DFT results

Compound & Space group & Functional & Result \\
\hline
H1 Hg1 & #70 & r²SCAN+rVV10 & states at the Fermi level 0.071 per eV per atom \\
Cr1 Rh1 Ti2 & #123 & r2SCAN meta-GGA & volume 14.4 Å³ per atom \\
Ge2 Nb1 & #70 & r2SCAN meta-GGA & unscreened plasma energy of free electrons 3.70 eV; least unscreened plasma energy over polarisations 2.75 eV; lowest plasmon 19.23 eV; sunlight absorbed by an opaque piece 45 %; daylight through a 10 nm film 16 %; width of hyperbolic range 0.00 eV \\
CaAgVO4 & Pnma & r²SCAN + SOC & valence spin splitting 0.00 meV; valence spin splitting coefficient α 0.00 eV Å; conduction spin splitting 0.00 meV; conduction spin splitting coefficient α 0.00 eV Å \\
Au2 Ba1 Ge1 Sn1 & #129 & r2SCAN meta-GGA & nearest neighbours (Au–Ge) 2.66 Å; nearest neighbours (Au–Sn) 2.78 Å; nearest neighbours (Ba–Ge) 3.55 Å \\
Cu1 Ga1 Ni1 Sr1 & #160 & r2SCAN meta-GGA & electrons per atom (filled shells, Ga 4p) 3.0; band centre from the Fermi level (filled shells, Ga 4p) -2.71 eV \\
At3 Cs1 K2 & #164 & r²SCAN shifted to the HSE06 gap + SOC & refractive index at 589 nm (across c) 1.91; refractive index at 589 nm (along c) 1.92 \\
Ca2 O1 Te1 & #129 & r2SCAN meta-GGA & calculated least direct gap 2.29 eV; calculated band gap with spin-orbit coupling 2.11 eV \\
Fe2 Te2 Y7 & #44 & r2SCAN meta-GGA & states at Fermi level with spin-orbit coupling 0.34 per eV per atom \\
Hf1 Ir1 Pd2 & #123 & r2SCAN meta-GGA & plasma frequency 4.49 eV; rms Fermi velocity 3.93 ×10⁵ m/s; resistivity times mean free path 11.6 ×10⁻¹⁶ Ω m²; lowest plasma frequency 4.15 eV; highest plasma frequency 5.12 eV; resistivity times mean free path along best axis 8.27 ×10⁻¹⁶ Ω m² \\
Cl4 Cs1 U1 & #15 & r²SCAN+U & magnetisation 0.17 T \\
alluaudite-type Na₂MnFe₂(PO₄)₃ & - & r²SCAN+U shifted to the HSE06 gap & refractive index at 589 nm (at 24° from b) 1.45; refractive index at 589 nm (at 32° from c) 1.48; refractive index at 589 nm (at 44° from a) 1.76 \\
CH₁₀BN₃ & #141 & r²SCAN+rVV10 shifted to the HSE06 gap & refractive index at 589 nm (across c) 1.55; refractive index at 589 nm (along c) 1.63 \\
Bi1 La2 Pd2 & #127 & r²SCAN+rVV10 & field gradient Vzz (La) -3.55 ×10²¹ V/m²; field gradient's asymmetry (La) 0.87; quadrupole coupling size (La) 17.7 MHz; highest NQR line (La) 3.48 MHz; field gradient Vzz (Pd) 12.4 ×10²¹ V/m²; field gradient's asymmetry (Pd) 0.10 \\
Ni1 O12 Re2 Sr4 & #166 & r²SCAN+U & quadrupole coupling size (Re) 178 MHz; highest NQR line (Re) 53.4 MHz \\
Ni4 P4 Zr5 & #87 & r2SCAN meta-GGA & absorption of a small sphere in water (400 to 700 nm) 14 μm²/μm³; absorption of a small sphere in water (700 to 1350 nm) 6.1 μm²/μm³ \\